bare GaAs(110), surface As atom (bonded to H and 3 Ga; 0.3 Å below the adsorbate-free surface's top heavy atom) beside the adsorbed product of the step NH3 → NH2* + H* (NH3 dissociates at a bond to H), coverage 0.74 per nm²
functional: HSE06 ΔSCF on r2SCAN+rVV10 geometries
remark: its lab check passed, but had no case like this; the product may have lower forms
core-level As 3d5/2 binding-energy shift (relative to the substrate's own line): 0.60 eV